Task: estimate the DFT (PBEsol) result for Ba2CuAg3O4 (C2/m).
Answer: V/N 17.5 Å³ per atom

Q: What does AM05 give for Pt2CuZn (P4/mmm)?
A: The V/N is 13.5 Å³ per atom.

Task: estimate the rVV10 result for ZrSnS2Te2 (P3m1) (+0.75% uniaxial strain along [11-20]).
Answer: electronic density of states near the Fermi level (within about 0.2 eV) 0.279 states/eV per atom, E_strain 0.327 meV atom⁻¹ and uniaxial stress σ (positive in tension) 0.432 GPa

Q: What does DFT (r2SCAN) give for NiPtAl2 (P4/mmm) (uniaxial strain ε = -1.6% along [001])?
A: The mean strain normal to the load axis is 0.748 %.